Computed values

With HSE06, we obtain for Al4Sb3Se [Pmm2] (keeping the Sc4Sb3Se lattice) a computed band gap E_g of 0.00 eV.
Calculations on Ag2Al [P21/m] with HSE06 yield a computed band gap E_g of 0.00 eV.
With BLYP, we obtain for Ga2AlPAs2 [I-4m2] a computed band gap E_g of 1.27 eV.
Calculations on ScTiAu2 [Pmma] with SevenNet-l3i5 (machine-learned potential) yield a bulk modulus of 114 GPa.
With PBEsol, we obtain for Ni2GaSb [P-6m2] (remark: without LO-TO splitting) a highest Γ-point phonon frequency of 295 cm-1.
Calculations on chalcopyrite ZnGeSb2 [I-42d] (ε_biax = -1.5% in the (001) plane) with r²SCAN-L (remark: doubtful: the gap is so narrow that the bands may be crossed or inverted) yield a computed smallest valence-to-conduction band gap at the same k-point of 0.089 eV.
With PBEsol+SOC, we obtain for PbSn4SeTe4 [I4mm] (remark: doubtful: the gap is so narrow that the bands may be crossed or inverted) a computed smallest valence-to-conduction band gap at the same k-point of 0.086 eV.
With HSE06, we obtain for SrRhGa [P4/nmm] (remark: without LO-TO splitting) a highest Γ-point phonon frequency of 233 cm-1.